(101)-oriented α-cristobalite SiO2 with a single-silanol surface concentration of 4.9 × 10¹⁴ cm⁻², O atom (in C2H6O2Sb; bonded to H and Sb; accepting an H bond from O, donating an H bond to O) of the adsorbed product of the step O-Sb(OEt)2* + H2O → O-Sb(OH)(OEt)* + EtOH (earlier: Sb(OEt)3 binds at O-H and loses OEt as EtOH), adsorbate coverage of 0.61 per nm² by r2SCAN ΔSCF on r2SCAN+rVV10 geometries (remark: not checked against measurements; the product may have lower forms) => initial-state part of the O 1s shift (relative to O bonded to 2 H in gaseous H2O) 0.74 eV